Computed values

[r2SCAN] Mg2MnSe3 (Cm), neutral Mn vacancy, 30-atom cell, from the pure elements (remark: not the ground state; doubtful: two programs disagree under PBEsol): energy of formation = 4.00 eV
[SG4] HfZrTiPd4As4 (P1), V_Pd^0 (site 4 of 4), 33-atom supercell, elemental reference states (remark: doubtful: it includes the strain energy of another functional's geometry): energy of formation = 1.37 eV